Simulation summary

## Cl adatom layer on Ti5Si3(0001) terminated by both Si and Ti atoms, lateral cell area: 1.44 nm²
rev-vdW-DF2 results
work function at an adsorbate density of 4.2 nm⁻²: 5.40 eV
average Bader charge per adsorbate at a coverage of 4.2 nm⁻²: -0.62 e
work function at an adsorbate density of 5.6 nm⁻²: 5.75 eV
average Bader charge per adsorbate at a coverage of 5.6 nm⁻²: -0.58 e
work function at an adsorbate density of 6.9 nm⁻²: 5.96 eV
average Bader charge per adsorbate at a coverage of 6.9 nm⁻²: -0.57 e

## an adlayer of AlCl on Al-terminated Al3Ti(110), 1.4 nm² cell
rev-vdW-DF2 results
remark: the surface itself rearranges
work function at an adsorbate density of 8.6 nm⁻²: 5.36 eV
average Bader charge per adsorbate at a coverage of 8.6 nm⁻²: -0.17 e
work function at an adsorbate density of 11.4 nm⁻²: 5.94 eV
average Bader charge per adsorbate at a coverage of 11.4 nm⁻²: -0.14 e

## tungsten monocarbide (WC) (space group #187), isolated 4.12 nm thick (0001) slab, 29-layer slab, W-terminated on both sides
DFT (r2SCAN) results
remark: this method missed its lab check on elements' work functions
work function Φ: 5.13 eV

## an adlayer of SiH3 on Co/Si-terminated CoSi2(110), 1.21 nm² cell
rev-vdW-DF2 results
work function at an adsorbate density of 0.8 nm⁻²: 4.92 eV
average Bader charge per adsorbate at a coverage of 0.8 nm⁻²: 0.01 e
work function at an adsorbate density of 2.5 nm⁻²: 4.67 eV
average Bader charge per adsorbate at a coverage of 2.5 nm⁻²: 0.00 e
work function at an adsorbate density of 3.3 nm⁻²: 4.58 eV
average Bader charge per adsorbate at a coverage of 3.3 nm⁻²: 0.00 e

## atomic nitrogen adsorbed as a layer on Si-terminated TaSi2(10-12), lateral cell area: 1.53 nm²
rev-vdW-DF2 results
work function at an adsorbate density of 0.7 nm⁻²: 4.92 eV
average Bader charge per adsorbate at a coverage of 0.7 nm⁻²: -1.70 e
work function at an adsorbate density of 2.0 nm⁻²: 4.90 eV
average Bader charge per adsorbate at a coverage of 2.0 nm⁻²: -1.71 e

## (111) facet of NiSi, Ni/Si-terminated, with adsorbed CH3O, lateral cell area: 1.16 nm²
rev-vdW-DF2 results
remark: the surface itself rearranges
work function at an adsorbate density of 8.6 nm⁻²: 3.35 eV
average Bader charge per adsorbate at a coverage of 8.6 nm⁻²: -0.81 e

## molybdenum monophosphide (MoP) (space group #187), isolated 1.11 nm thick (0001) slab, ordered array of 5.5 oxygen adatoms per nm² on the upper face of 7 atomic layers ending in molybdenum on both sides
DFT (r2SCAN) results
remark: this method missed its lab check on elements' work functions
average work function of the top and bottom surfaces: 4.50 eV

## I adatom layer on CoSi(100) terminated by both Co and Si atoms, lateral cell area: 1.17 nm²
rev-vdW-DF2 results
work function at an adsorbate density of 3.4 nm⁻²: 5.18 eV
average Bader charge per adsorbate at a coverage of 3.4 nm⁻²: -0.29 e
work function at an adsorbate density of 4.3 nm⁻²: 5.22 eV
average Bader charge per adsorbate at a coverage of 4.3 nm⁻²: -0.28 e
work function at an adsorbate density of 5.1 nm⁻²: 5.25 eV
average Bader charge per adsorbate at a coverage of 5.1 nm⁻²: -0.27 e

## (110) facet of IrAl, Al/Ir-terminated, with adsorbed NH, lateral cell area: 1.02 nm²
rev-vdW-DF2 results
work function at an adsorbate density of 1.0 nm⁻²: 4.89 eV
average Bader charge per adsorbate at a coverage of 1.0 nm⁻²: -1.26 e
work function at an adsorbate density of 3.9 nm⁻²: 4.27 eV
average Bader charge per adsorbate at a coverage of 3.9 nm⁻²: -1.30 e
work function at an adsorbate density of 5.9 nm⁻²: 3.79 eV
average Bader charge per adsorbate at a coverage of 5.9 nm⁻²: -1.28 e

## an adlayer of CH3O on Ru(0001), 1.02 nm² cell
rev-vdW-DF2 results
work function at an adsorbate density of 1.0 nm⁻²: 4.70 eV
average Bader charge per adsorbate at a coverage of 1.0 nm⁻²: -0.46 e
work function at an adsorbate density of 2.0 nm⁻²: 4.25 eV
average Bader charge per adsorbate at a coverage of 2.0 nm⁻²: -0.49 e
work function at an adsorbate density of 3.9 nm⁻²: 3.54 eV
average Bader charge per adsorbate at a coverage of 3.9 nm⁻²: -0.51 e

## an adlayer of CH3 on Ir(211), 1.09 nm² cell
rev-vdW-DF2 results
work function at an adsorbate density of 0.9 nm⁻²: 5.17 eV
average Bader charge per adsorbate at a coverage of 0.9 nm⁻²: -0.14 e
work function at an adsorbate density of 3.7 nm⁻²: 4.64 eV
average Bader charge per adsorbate at a coverage of 3.7 nm⁻²: -0.15 e
work function at an adsorbate density of 5.5 nm⁻²: 4.60 eV
average Bader charge per adsorbate at a coverage of 5.5 nm⁻²: -0.15 e

## atomic Br overlayer on the Si-terminated (112) plane of MoSi2 with tetragonal crystal structure, lateral cell area: 1.24 nm²
rev-vdW-DF2 results
work function at an adsorbate density of 0.8 nm⁻²: 4.85 eV
average Bader charge per adsorbate at a coverage of 0.8 nm⁻²: -0.64 e
work function at an adsorbate density of 3.2 nm⁻²: 5.44 eV
average Bader charge per adsorbate at a coverage of 3.2 nm⁻²: -0.62 e
work function at an adsorbate density of 4.8 nm⁻²: 5.67 eV
average Bader charge per adsorbate at a coverage of 4.8 nm⁻²: -0.61 e